First-principles data

a-HfO<sub>2</sub> (6.7 OH/nm²) bearing O-Ru(C<sub>6</sub>H<sub>6</sub>)(chd·H)* formed by O-H* + Ru(C<sub>6</sub>H<sub>6</sub>)(chd) → O-Ru(C<sub>6</sub>H<sub>6</sub>)(chd·H)*, reaction Ru(C6H6)(chd·H)* + H2 → RuH(C6H6)* + chd·H2, 1.19 nm² cell | r2SCAN+rVV10 (remark: not checked against measurements; a lower path may exist; one patch of a glass that a learned potential made; other bonds change too) | activation barrier (from the adsorbed state) 0.83 eV | transition-state energy (relative to the separated reactants) 0.70 eV
TiN(100) (clean surface), reaction Ru(tmm)(CO)3 → Ru(tmm)(CO)2* + CO* (Ru(tmm)(CO)3 = tricarbonyl(trimethylenemethane)ruthenium) at a full inhibitor layer of 1,3-diisopropylimidazol-2-ylidene (bound by IiPr → C9H15N2* + ½ H2; 1.7 per nm²), 1.78 nm² cell | rev-vdW-DF2//r2SCAN+rVV10 (remark: not checked against measurements; from a constrained structure, not a true saddle; its electronic state is in doubt) | activation barrier (from the adsorbed state) 1.16 eV